DFT results

| Formula | Space group | System | Functional | Remark | Result |
|---|---|---|---|---|---|
| trigonal SrRuIrO6 | P312, trigonal | - | DFT-r2SCAN | - | one-dimensional r.m.s. amplitude of vibration of strontium atoms at 298 K 0.093 Å; one-dimensional r.m.s. amplitude of vibration of ruthenium atoms at 298 K 0.072 Å; one-dimensional r.m.s. amplitude of vibration of iridium atoms at 298 K 0.071 Å; one-dimensional r.m.s. amplitude of vibration of oxygen atoms at 298 K 0.095 Å |
| monoclinic NbSe3(001) on scheelite CaWO4(001) | - | - | r2SCAN+rVV10 with HSE06 band edges | this method failed a lab check: a barrier's change between two metals on one substrate | E_c − E_F at the interface 2.46 eV; E_F − E_v at the interface 3.12 eV |
| tetragonal AgCuZnSnTe4 | I-4, tetragonal | Cr_{Sn} center | DFT-HSE06 | - | acceptor ionization energy (0/−1) 0.16 eV; (0/−1) CTL below the CBM 0.28 eV |
| tetragonal ordered AlAs0.5P0.5 | P-4m2, tetragonal | - | DFT-r2SCAN | signs depend on the cell's orientation | Pockels tensor component r13 -0.92 pm/V; Pockels tensor component r51 -0.92 pm/V |